{"formula": "wurtzite AlN", "sg": "P63mc", "case": "As on Al's site, in its lowest form at each charge", "xc": "HSE", "remark": "not checked against measurements", "ε(0/-2) − E_VBM at ΔV/V = -1.5% (hydrostatic) [eV]": 4.636, "ε(0/-2) − E_VBM at ΔV/V = +1.5% (hydrostatic) [eV]": 4.498, "ε(0/-2) − E_VBM at -2% biaxial (001) strain [eV]": 4.890, "ε(0/-2) − E_VBM at +2% biaxial (001) strain [eV]": 4.188, "ε(0/-2) − E_VBM for the lowest-energy orientation under [100] uniaxial stress at -1% strain [eV]": 4.613, "ε(0/-2) − E_VBM for the lowest-energy orientation under [100] uniaxial stress at +1% strain [eV]": 4.490}
{"formula": "MoSi2", "sg": "I4/mmm, #139", "case": "Ru diffusing interstitially", "xc": "optB86b-vdW on r2SCAN geometries", "remark": "not checked against measurements", "migration energy in the (001) plane [eV]": 2.17, "E_m (3D) [eV]": 2.65}
{"formula": "antipolar orthorhombic (Pbca) HfO2 with La on 12.5% of the cation sites and Mo on 6.25% of the cation sites", "case": "stress-free, one quasi-random Hf26La4Mo2O64 cell", "xc": "HSE06 on r2SCAN+rVV10 geometries", "remark": "not checked against measurements", "energy of the highest filled state with respect to the polar Pca2_1 phase's, with the anions as the alignment reference [eV]": 0.07, "conduction band minimum relative to that of the polar Pca21 phase (aligned at the anions) [eV]": -0.04}
{"formula": "amorphous indium gallium zinc oxide with an atomic ratio of In:Ga:Zn = 2:1:1", "case": "O atom (bonded to 1 In, 1 Ga and 2 Zn; 2.62 Å from the defect) at interstitial H (charge -1; as H on metal; nearest metals In at 1.8 Å, Ga at 2.4 Å, In at 2.6 Å, In at 3.2 Å and Zn at 3.4 Å)", "xc": "r²SCAN", "remark": "such values missed their lab check; a learned potential made the glass; usually not the lowest form at this charge; includes a lasting rearrangement of the glass; the sign means little, as η is near 1", "¹⁷O NMR quadrupolar coupling parameter C_Q [MHz]": -2.58, "quadrupolar asymmetry": 0.91}